r2SCAN+rVV10 run on SrPbSe2 (P4/mmm), neutral vacancy on the lead sublattice (VPb), Pb-rich finished: formation energy = 2.5 eV
r2SCAN+U run on CuMn2O5 (C2/c) finished: shear modulus = 99 GPa, Young's modulus = 253 GPa
G0W0 from r2SCAN run on AgZn2AlTe4 (I-42m), against: ZnTe finished: calculated band gap by G0W0 = 2.31 eV
DD-RSH-CAM with spin-orbit coupling run on pseudowollastonite-type strontium metagermanate finished: calculated excess of the least direct gap over the band gap by DD-RSH-CAM = 0.06 eV